formula	space group	system	functional	remark	F–Si bond length at the defect (64-site supercell, single k-point) [Å]	total spin magnetic moment [μ_B]
zinc-blende Si0.5Ge0.5	F-43m	F_{i}–Sb_{Si} complex, ordered phase of the alloy, net charge 0, Cs point symmetry	r2SCAN	the defect has a further local mode, which wasn't calculated	1.813	0